Computed values

Calculations on Ca4PBiBrCl (P2/m) with SevenNet-0+D3(BJ) (machine-learned potential) yield a bulk elastic modulus of 33 GPa.